First-principles data

Within r²SCAN+rVV10, an isolated MgO(210) slab of 5 cation planes built from the B1 (Fm-3m) phase (bare) (remark: not checked against measurements) is found to have a mean bond length of O bound to 4 cations (at the surface) of 2.08 Å, a mean Bader charge of O bound to 4 cations (at the surface) of -1.66 e, a mean bond length of O bound to 5 cations (at the surface) of 2.05 Å and a mean Bader charge of O bound to 5 cations (at the surface) of -1.66 e.
the gas-phase electron-impact dissociative ionization FCN + e⁻ → N⁺ + CF + 2e⁻ (parent molecule: cyanogen fluoride) was studied in r²SCAN-D4//ωB97X-D3(BJ), where its thermochemical threshold energy at 0 K equals 21.93 eV.
Within rev-vdW-DF2, the reaction H2* → 2 H* on Al/Ni-terminated NiAl(110) precovered with 8.5 Cl per nm² (0.94 nm² cell) is found to have a H-H distance in the transition state (breaking bond) of 1.29 Å, a magnitude of the transition state's imaginary frequency (rigid slab) of 788 cm-1, a net Bader charge on the adsorbate in the transition state of -0.31 e and a zero-point correction to the forward barrier of 0.03 eV.
Fd-3m Si with [B_Si] = 1.5×10²¹ cm⁻³ (3.12% of lattice sites) (periodic array of neutral dopants, at the undoped r2SCAN lattice, no spin-orbit coupling) was studied in DFT-r2SCAN (remark: the same calculation in HSE06 missed its lab check), where its optical effective mass of the holes equals 0.394 m_e and its unscreened plasma energy equals 2.33 eV.
Within HSE06 ΔSCF on r²SCAN+rVV10 geometries, a surface Hf atom (bonded to 5 O and N, and to N of the adsorbate; 1.1 Å below the adsorbate-free surface's top heavy atom) beside the adsorbed product of the step N-H* + Hf(NMe2)4 → N-Hf(NMe2)3* + HNMe2 on aminated (001) surface of monoclinic HfO2 with 3.8 bridging NH2 and 3.8 bridging OH groups per nm² (coverage 0.95 per nm²) (remark: its lab check passed, but had no case like this; the surface is metastable, as it has a lower form; its calibration, in a metal, may not carry over; the product may have lower forms; less sure for a transition metal in a compound) is found to have a core-level Hf 4f7/2 binding energy (from the vacuum level of the adsorbate-free surface, calibrated to one measured line) of 20.55 eV.
perovskite SrZrO3 with 2 Ca for Sr in 8 formula units (one quasi-random cell, stress-free, space group P21/m) was studied in r²SCAN+rVV10 (remark: not checked against measurements), where its share of O in the valence band edge equals 0.95, its share of Zr in the conduction band edge equals 0.85, its share of O in the conduction band edge equals 0.07 and its share of Sr in the conduction band edge equals 0.07.
Within RPBE//r²SCAN+rVV10, the reaction Al* + 3 F* + 3 HNMe2(g) → Al(NMe2)3(g) + 3 HF(g) at the added Al atom (originally bonded to 5 F) on α-AlF3(01-12) decorated with a single added AlF3 unit (1.92 nm² cell) (remark: r2SCAN+rVV10 missed its lab check on which materials etch) is found to have an overall reaction energy per atom removed of 5.21 eV.
Within ωB97X-D3(BJ), gaseous FeI3⁺ (quintet, rearranged, cation of: iron triiodide) is found to have a Hirshfeld charge on the Fe atom of 0.35 e, a least positive Hirshfeld charge on one I atom of -0.02 e, a most positive Hirshfeld charge on one I atom of 0.33 e, a Hirshfeld spin population on the Fe atom of 3.60, a lowest Hirshfeld spin population on one I atom of 0.07 and a highest Hirshfeld spin population on one I atom of 0.26.
Within PBE0-D3(BJ)/SMD//B3LYP-D4, the aqueous cleavage of the Si-P bond of SiH2(OH)-PH2 (a cluster model of phosphorus-doped silicon) by F⁻ (3 further explicit waters, etchant at 1 mol/L, associative path) (remark: this method missed its lab check) is found to have a Gibbs energy barrier at 25 °C (largest rise from the reactants or any minimum reached first) of 44.7 kJ/mol and a log10 of the Eyring rate per bond in s⁻¹ (25 °C, 1 mol/L of etchant) of 5.0.
Within r²SCAN+rVV10, the etch reaction InF3(s) + Hhfac(g) → InF2(hfac)(g) + HF(g) of bulk crystalline InF3 (R-3c) is found to have an overall reaction energy per atom removed of 2.85 eV.
Tetrakis(dimethylamido)hafnium adsorbed on a full inhibitor layer of methanesulfonic acid (bound by MeSO3H → CH3SO3* + ½ H2; 5.4 per nm²), less one molecule per cell, on clean Cu(111) surface (1.48 nm² cell) was studied in r²SCAN+rVV10 (remark: the inhibitors move aside, over an unknown barrier; the reference layer relaxed to a lower form), where its shortest distance from the molecule's Hf to an inhibitor's O equals 2.27 Å, its height of the precursor's Hf above the undisturbed layer's top heavy atom equals 1.2 Å and its net Bader charge of the adsorbed molecule equals 0.64 e.
The reaction MoOCl4* + H2 → MoHCl4(OH)* on amorphous Al2O3 with 7.2 OH per nm², carrying the product of MoCl5 → MoCl4* + Cl* (with one of the surface's O pulled off it and onto the Mo in the product's settled form, so that the unit has no bond to the surface) (1.11 nm² cell) was studied in r²SCAN+rVV10 (remark: not checked against measurements; one patch of a glass that a learned potential made; the precursor's own reaction is doubtful; the slab has a lower form), where its activation barrier (from the adsorbed state) equals 1.94 eV, its transition-state energy (relative to the separated reactants) equals 1.88 eV and its reaction energy (from the separated reactants to the adsorbed products, with the surface annealed) equals 0.98 eV.
Within PBEsol on r²SCAN+rVV10 geometries, a free-standing (101) film of 2 cation layers cut from tetragonal (P42/nmc) Hf0.5Zr0.5O2 (indexed on a 3.6 × 3.6 × 5.2 Å cell, Hf and Zr in alternate planes, with 4 × (O replaced by 2 F) on each face per 45 Å² cell) (remark: not checked against measurements; the film left that phase as it relaxed, and what it became depends on the search; the phase may yet survive in DFT) is found to have an excess energy per surface area (mean of both faces, relative to the crystal and free HF and H2O at 0 K) of -1.100 J/m², an energy relative to the bulk monoclinic (P21/c) phase and free HF and H2O at 0 K of -667.0 meV per cation, an energy change from the bare film (per O replaced by 2 F, taking up HF and giving off H2O, negative if favorable) of -1.589 eV and a magnitude of the difference between its faces' vacuum levels of 0.00 eV.
Within DFT-r2SCAN, an O atom (bonded to 1 In and 2 Ga; 3.74 Å from the defect) at an O vacancy (charge +2; the missing O was bonded to 1 In and 2 Ga; nearest metals Ga at 2.0 Å, In at 2.4 Å, Ga at 2.6 Å, Zn at 2.6 Å and In at 3.2 Å) in a-InGaZnO (In:Ga:Zn = 1:2:1) (remark: not checked against measurements; a learned potential made the glass; includes a lasting rearrangement of the glass; without the cell's charged background, about 0.2 eV higher per unit of positive charge; with the core hole its sign may differ) is found to have an initial-state O 1s binding-energy shift (relative to its element's mean in the defect-free film) of 0.40 eV and an initial-state O 1s binding-energy shift (relative to the same atom without the defect) of -0.17 eV.
Within DFT (LDA), Mg-substituted wurtzite ZnO (33.3% cation-site substitution) ((0001) film at -3% biaxial strain, one quasi-random Zn32Mg16O48 cell, single domain) (remark: not checked against measurements) is found to have a piezoelectric constant e33 of 1.05 C/m², a piezoelectric constant e31 of -0.80 C/m², a piezoelectric constant e15 of -0.65 C/m² and a piezoelectric constant e31,f of a clamped film of -1.27 C/m².
the gas-phase ligand exchange Ta(CH3)3Cl2 + Si2H6 → TaH(CH3)2Cl2 + CH3SiH2SiH3 was studied in r²SCAN-D4//ωB97X-D3(BJ) (remark: not checked against measurements), where its activation enthalpy at 298 K (from separated reactants, singlet path) equals 110.4 kJ/mol.
Substitutional C on the Si site in SiY (Cmcm, orthorhombic) was studied in LAK + defect scattering theory (remark: not checked against measurements; another form has nearly the same energy), where its residual resistivity in the dilute limit (averaged over directions) equals 26.9 μΩ cm per at.%.
Within harmonic transition-state theory on optB88-vdW//rev-vdW-DF2, MoH(CO)2* → Mo(CO)2* + H* on Mo(110) (remark: the same calculation in rev-vdW-DF2 missed its lab check on barriers) is found to have a log10 of the forward rate constant in s⁻¹ (200 °C) of 11.0, a log10 of the forward rate constant in s⁻¹ (300 °C) of 11.4, a log10 of the forward rate constant in s⁻¹ (400 °C) of 11.7 and a log10 of the backward rate constant in s⁻¹ (300 °C, per site at unit coverages) of 11.7.
the gas-phase dissociation Ti(NH2)2(NMe2)⁺ → Ti(NH2)2 + NMe2⁺ was studied in ωB97M-V//ωB97X-D3(BJ) (remark: not checked against measurements; unsure, as CCSD(T) disagrees; a ground state's spin is unsure; the ion is taken intact, though it has a lower isomer), where its dissociation energy at 0 K equals 6.19 eV.
Within DFT-r2SCAN, an O atom (bonded to 2 In and 2 Zn; to 2 In and 1 Zn without the defect; 3.50 Å from the defect) at an O vacancy holding one H (charge +1; as H on metal; the missing O was bonded to 2 In and 2 Zn; nearest metals Zn at 2.0 Å, In at 2.2 Å, Zn at 2.2 Å, In at 2.3 Å and Ga at 3.7 Å) in amorphous In-Ga-Zn oxide (In:Ga:Zn = 5:1:6) (remark: not checked against measurements; a learned potential made the glass; without the cell's charged background, about 0.2 eV higher per unit of positive charge; with the core hole its sign may differ) is found to have an initial-state O 1s binding-energy shift (relative to its element's mean in the defect-free film) of -0.11 eV and an initial-state O 1s binding-energy shift (relative to the same atom without the defect) of 0.15 eV.
zinc blende ZnO with uncompensated vacancies on 2.08% of the O sites (stress-free, Zn48O47 cell) was studied in r²SCAN+rVV10, where its mean Bader charge of Zn equals 1.25 e and its mean Bader charge of O equals -1.28 e.
Si-terminated hexagonal MoSi2(10-11) with one Mo atom 4.6 Å below the surface replaced by Hf was studied in rev-vdW-DF2 (remark: this method missed its lab check on pure metals), where its substitution energy (Hf taken from solid Hf, Mo returned to solid Mo) equals 0.16 eV.
Within rev-vdW-DF2, SiCl2N(CH3)2 adsorbed on Si-terminated MnP-type RhSi(011) (axes b < a < c) is found to have a net Bader charge on the adsorbate of -0.09 e, a work function change on adsorption (one adsorbate per 1.58 nm²) of -0.45 eV and a highest harmonic wavenumber of the adsorbate of 3029 cm-1.
the homogeneous gas-phase silylation step SiHCl3 + Si2Cl6 → SiHCl2SiCl3 + SiCl4 was studied in ωB97M-V//ωB97X-D3(BJ) (remark: not checked against measurements), where its activation enthalpy at 298 K (from separated reactants, singlet path) equals 284.3 kJ/mol.
Within PBEsol on HSE06 geometries, a Si dangling bond (backed by three N) (charge 0; spin moment 1 μB; 2.3 Å into the amorphous Si3N4 from the interface; nearest its centre are Si at 0.0 Å, N at 1.7 Å and N at 1.8 Å) in a stack of model 2 of the SiO2/Si3N4 interface (remark: atoms' shifts narrowly missed their lab check; one small model of the interface) is found to have an initial-state Si 2p binding-energy shift caused by the defect (one atom 2.9 Å from the defect's centre) of 0.00 eV, an initial-state Si 2p binding-energy shift caused by the defect (one atom 3.1 Å from the defect's centre) of 0.00 eV, an initial-state N 1s binding-energy shift caused by the defect (one atom 3.2 Å from the defect's centre) of 0.06 eV, an initial-state Si 2p binding-energy shift caused by the defect (one atom 3.3 Å from the defect's centre) of -0.02 eV, an initial-state N 1s binding-energy shift caused by the defect (one atom 3.4 Å from the defect's centre) of 0.01 eV and an initial-state N 1s binding-energy shift caused by the defect (one atom 3.6 Å from the defect's centre) of 0.00 eV.
Within DFT-r2SCAN, a pair made of a C interstitial and a H interstitial in Si (charge +1, Cs symmetry, local vibrational mode: the 4th highest of 7) is found to have a harmonic wavenumber of 825 cm-1, a harmonic wavenumber (¹³C in place of ¹²C at the defect's C) of 804 cm-1 and a harmonic wavenumber (³⁰Si in place of ²⁸Si at a Si 1.80 Å from the defect's C) of 817 cm-1.
Within DFT-r2SCAN, hexagonal Pd2Si (r2SCAN structure) is found to have a ballistic conductance per area (across the (0001) plane) of 0.483 ×10¹⁵ S/m², a ballistic conductance per area (across the (10-10) plane) of 0.359 ×10¹⁵ S/m², a ballistic conductance per area (across the (11-20) plane) of 0.368 ×10¹⁵ S/m² and a ballistic conductance per area (across the (10-11) plane) of 0.445 ×10¹⁵ S/m².
Within a collision-limit estimate on CCSD(T)//PBE0-D3(BJ), the gas-phase reaction Ti(NHMe)(NMe2)3 → Ti(NMe2)3 + NHMe (remark: not checked against measurements) is found to have a log10 of an upper bound on the high-pressure rate constant in s⁻¹ (200 °C) of -21.5, a log10 of an upper bound on the high-pressure rate constant in s⁻¹ (300 °C) of -14.5 and a log10 of an upper bound on the high-pressure rate constant in s⁻¹ (400 °C) of -9.5.
the aqueous GeH(GeH3)2-H + HF2⁻ reaction (Ge–H scission in a cluster model of Ge) (4 further explicit waters, etchant at 1 mol/L, direct path with no adduct) was studied in LC-ωPBE-D3(BJ)/SMD//B3LYP-D4 (remark: this method missed its lab check), where its Gibbs energy of the reactant complex relative to the separated reactants (25 °C) equals 25.4 kJ/mol, its Gibbs energy of the transition state relative to the separated reactants (Ge-F forms, Ge-H breaks and H transfer, 25 °C) equals 137.3 kJ/mol and its Gibbs energy of the product complex relative to the separated reactants (25 °C) equals 26.0 kJ/mol.
Within DFT-r2SCAN, an O atom (bonded to 1 In and 2 Ga; 3.91 Å from the defect) at an O vacancy (charge +2; the missing O was bonded to 1 In and 2 Ga; nearest metals Ga at 2.2 Å, In at 2.3 Å, Ga at 2.4 Å, Ga at 3.4 Å and Zn at 3.5 Å) in amorphous In-Ga-Zn oxide (In:Ga:Zn = 2:3:1) (remark: not checked against measurements; a learned potential made the glass; without the cell's charged background, about 0.2 eV higher per unit of positive charge; with the core hole its sign may differ) is found to have an initial-state O 1s binding-energy shift (relative to its element's mean in the defect-free film) of 0.22 eV and an initial-state O 1s binding-energy shift (relative to the same atom without the defect) of 0.39 eV.
A pair made of substitutional N on the S site and a H interstitial in 2H-MoS2 (2H polytype, at the measured lattice, charge 0, C3v symmetry, local vibrational mode: the 3rd highest of 5) was studied in DFT-r2SCAN, where its harmonic wavenumber equals 611 cm-1, its harmonic wavenumber (D in place of the defect's H) equals 593 cm-1 and its harmonic wavenumber (¹⁵N in place of ¹⁴N at the defect's N) equals 594 cm-1.
Within RPBE ΔSCF on r²SCAN+rVV10 geometries, a Br atom (bonded to 3 Rh of the surface) of adsorbed atomic Br on clean Rh(111) surface (coverage 1.01 per nm²) is found to have a core-level Br 3d5/2 binding energy (from the Fermi level, calibrated to one measured line) of 69.20 eV.